Within r²SCAN+rVV10, A15 Nb₃Si is found to have a calculated band-gap energy of 0.00 eV. Experiment gives it a band gap of 0 eV (A15, a metal, no gap).
Within GGA-PBEsol, ordered Si₀.₅Ge₀.₅ in Cm, monoclinic (uniaxial strain ε = -3% along [100]) is found to have a longest Ge bond length in the first coordination shell of 2.458 Å and a ⟨ε_⊥⟩ of 0.702 %.